DFT results

Crystal; Space group; Method; Result
La6NiGe2; P-62m; DFT-r2SCAN; "number of 5d electrons per lanthanum atom in filled states 2.3; occupied La 5d band center relative to the Fermi level -1.54 eV; number of 4f electrons per lanthanum atom in filled states 0.2; occupied La 4f band center relative to the Fermi level -1.22 eV; number of 3d electrons per nickel atom in filled states 8.8; occupied Ni 3d band center relative to the Fermi level -1.97 eV"
monoclinic Mn3Al4Cr2O12; C2/m; r2SCAN+U; "number of 2p electrons per oxygen atom in filled states 5.2; VBM-referenced center of mass of the occupied O 2p partial DOS -3.77 eV"